| Formula | Space group | System | Method | Remark | Result |
|---|---|---|---|---|---|
| ordered InSe₀.₅S₀.₅ | - | 2D form | PET-OMAD-S (machine-learned potential) | - | formation energy -0.49 eV atom⁻¹ |
| monoclinic InPd₂AgNi | Cm | - | PBEsol | - | computed band gap Eg 0.00 eV |
| monoclinic ZnSr₂Ba | C2/m | substitutional In impurity at the Zn site, 1 in 8 | vdW-DF2 | - | electronic density of states near the Fermi level (within about 0.4 eV) 1.056 states/eV per atom |
| monoclinic Al₄Ga₃N₇ | Cm | substitutional Fe impurity at the Ga site (site 3 of 3), 1 in 6 | r2SCAN+rVV10 | - | substitutional energy 1.66 eV |
| orthorhombic Pt₇CuAg₆ | Amm2 | - | r²SCAN | doubtful | electronic density of states near the Fermi level (within about 0.4 eV) 0.674 states/eV per atom |
| WRu2Ni | P4/mmm | - | EV93 | - | electronic density of states near the Fermi level (within about 0.4 eV) 0.709 states/eV per atom |
| monoclinic CoAsO₄ | C2/m | - | r2SCAN+D3(BJ) | - | cell volume per atom 10.3 Å³ per atom |
| hexagonal Au₂Nb | P6/mmm | substitutional Sb impurity at the Au site, 1 in 18 | r²SCAN | doubtful | substitutional energy 1.59 eV |
| tetragonal Co₅AlPt₂Ir₄ | I4/mmm | - | PBEsol | doubtful | B0 263 GPa |
| tetragonal AlCoIrTi | P4mm | (110) surface plane, 8.5 Å film | SG4 | doubtful: it includes the strain energy of another functional's geometry | surface energy σ 1.98 J/m2 |
| cubic USb | Pm3̄m | (110) surface plane, 7.8 Å film | rVV10 | - | work function 3.99 eV |
| Y2SnTe4 | C2/m | - | PBEsol | - | shear sound speed (polycrystalline) 1.713 km s⁻¹; Debye temperature derived from elastic moduli 175.1 K |